Computed values

- amorphous InGaZnO4 of low density (5.24 g/cm³), O atom (bonded to 1 Ga and 2 Zn; to 1 In, 1 Ga and 2 Zn without the defect; 3.09 Å from the defect) at interstitial H (charge -1; as a hydroxyl; nearest metals Zn at 2.4 Å, Zn at 2.5 Å, Zn at 2.6 Å, In at 3.1 Å and Ga at 3.3 Å): r2SCAN (remark: such values missed their lab check; a learned potential made the glass; metals trap two of the electrons, and in HSE06 such forms are almost never as stable as charge +1; includes a lasting rearrangement of the glass) electric quadrupole coupling constant C_Q of the O-17 nucleus 5.10 MHz, η_Q 0.14